Computed values

Zr2Co2Au (P4/mbm) / EAM (force field) (remark: doubtful: it relaxed to a cell whose proportions differ from the given one's by over 8%) / V/N 17.1 Å³/atom
Ta3Cu2 (I4/mmm) / HSE06 / formation energy 0.04 eV atom⁻¹